Calculated properties

Within DD-PBE0, SrYLuF8 (C2) is found to have an optical transition energy (median) of 18.03 eV.

Within HSE12s, BaTiAsPO₈ (P3, trigonal) is found to have an optical transition energy (median) of 11.39 eV.